Computed values

A S substitutional in diamond cubic Si in #227 (charge +1, spin 1/2, about C3v symmetry, nucleus: Si with 4 Si at 2.35 to 2.37 Å, 3.77 Å from the atom with the most spin, mean of 6 alike) was studied in PBEsol on HSE06 geometries (remark: the isotropic part lacks core polarization), where its ²⁹Si a_iso equals -9.65 MHz and its anisotropic ²⁹Si hyperfine constant b (A∥ = a + 2b) equals -0.57 MHz. A C-site vacancy complexed with a Si antisite on the C site in 4H-SiC in #186 (4H polytype, charge +1, spin 1/2, on the quasi-cubic site of C and the quasi-cubic site of C, about C1 symmetry, nucleus: Si with 3 C at 1.84 to 1.88 Å, with the most spin) was studied in DD-PBE0 on HSE06 geometries (remark: the isotropic part lacks core polarization), where its ²⁹Si a_iso equals -120 MHz and its anisotropic ²⁹Si hyperfine constant b (A∥ = a + 2b) equals -23.8 MHz.